When FeCl3(OH)(H2O)⁻ (aq) (trigonal bipyramidal, sextet) is calculated with ωB97M-V/SMD//B3LYP-D4 with no outer waters, the intrinsic atomic orbital charge on Fe is 1.67 e, the mean intrinsic atomic orbital charge per Cl ligand is -0.69 e, the intrinsic atomic orbital charge on the hydroxide ligand is -0.63 e, the intrinsic atomic orbital charge on the water ligand is 0.05 e, the intrinsic atomic orbital charge on the most positive H is 0.418 e and the spin population on Fe is 4.16. We ran ωB97M-V/SMD//B3LYP-D4 with no outer waters on aqueous-phase [FeI2(H2O)4]+ (high-spin octahedral, S = 5/2) and found that its intrinsic atomic orbital charge on Fe is 1.66 e, its mean intrinsic atomic orbital charge per I ligand is -0.55 e, its mean intrinsic atomic orbital charge per water ligand is 0.11 e, its intrinsic atomic orbital charge on the most positive H is 0.448 e and its spin population on Fe is 4.18.